* Si2GeC in P63mc, +3% biaxial strain in the (0001) plane: r²SCAN+SOC DOS at EF 0.129 states/eV per atom
* Pt in Im-3m: revPBE DOS at EF 0.990 states/eV per atom, average electron speed at the Fermi level 6.827 10⁵ m/s